At the r2SCAN-D4//ωB97X-D3(BJ) level, the Br-loss channel forming GeBr2⁻ in DEA to gaseous GeBr3 (remark: not checked against measurements) shows a thermodynamic threshold energy at 0 K of 0.01 eV.
According to rev-vdW-DF2, the loss of one H atom from adsorbed CH3NH to the Al/Ni-terminated NiAl(110) surface, leaving CH2NH* and H* (remark: this method missed its lab check) has an energy barrier for the surface reaction from the adsorbed initial state of 1.04 eV.
According to PBE0-D3(BJ)//ωB97X-D3(BJ), the gas-phase ion-pair formation e⁻ + SiMe(OH)2 → Si(OH)2⁺ + CH3⁻ + e⁻ (remark: not checked against measurements) has a thermodynamic threshold energy at 0 K of 10.87 eV.
At the r2SCAN on r2SCAN+rVV10 geometries level, a surface O atom (bonded to Si, and to Si of the adsorbate; 0.3 Å below the adsorbate-free surface's top heavy atom) beside the adsorbed product of the step O-H* + Si(nPr)Cl3 → O-Si(nPr)Cl2* + HCl on α-cristobalite SiO2(101) with 4.9 single silanols per nm² (coverage 0.61 per nm²) (remark: the product may have lower forms) shows a Bader charge on O in the ground state of -1.63 e and a QTAIM charge of O in the presence of the core hole, including the hole's charge of -0.92 e.